Simulation summary

Task: estimate the GFN1-xTB (tight binding) result for InGa5N6 in P31m (under biaxial strain of -1% in the (10-10) plane).
Answer: volume 13.4 Å³ per atom